DFT results

compound, theory, remark, "reaction energy E_rxn, non-interacting separate adsorbates [eV]"
the reaction cyclo[CH(SiI2)CHCHCHCH]* → (Cp)* + SiI2* on Si-terminated C49-TiSi2(021) (axes a < c < b), r2SCAN+rVV10//rev-vdW-DF2, not checked against measurements; an adsorbate has partly split, -0.10
the reaction cyclo[C(CH2CH3)(SiI)CHCHCHCH]* → cyclo[C(CH2CH3)(Si)CHCHCHCH]* + I* on Ru/Si-terminated CsCl-type RuSi(110), RPBE//rev-vdW-DF2, not checked against measurements, 0.04
the reaction Ru(C2H5)Cp(CO)2* + O* → Ru(C2H5)(CO)2* + cyclo[CH(O)CHCHCHCH]* on Ru(0001), optB88-vdW//rev-vdW-DF2, this method puts whole depositions too far uphill, 0.23
reaction MoHCp(CO)* → MoCp(CO)* + H* on Mo(110), r2SCAN+rVV10//rev-vdW-DF2, "this method puts whole depositions too far uphill; close to its periodic image, so may depend on the cell's size", 0.08